{"formula": "wurtzite AlN", "sg": "P6_3mc", "case": "O-Ti pair (O_N–Ti_Al), charge +1, spin 1/2, about Cs symmetry, nucleus: Al with 4 N at 1.87 to 1.90 Å, 3.16 Å from the atom with the most spin, mean of 2 alike", "xc": "HSE06", "²⁷Al CQ [MHz]": -2.18, "electric field gradient asymmetry parameter": 0.18, "net unpaired spin inside the atomic Voronoi polyhedron [electrons]": 0.004, "integrated s spin density inside the atomic PAW sphere [electrons]": 0.001, "spin-up minus spin-down p occupation in the atom's PAW sphere [electrons]": 0.002}
{"formula": "alpha-Al2O3", "case": "Hf-Y pair (Hf_Al–Y_Al), charge 0, spin 1/2, about C3 symmetry, nucleus: Al with 6 O at 1.84 to 2.01 Å, 3.53 Å from the atom with the most spin, mean of 3 alike", "xc": "r2SCAN on HSE06 geometries", "²⁷Al CQ [MHz]": -3.78, "net unpaired spin inside the atomic Voronoi polyhedron [electrons]": 0.001}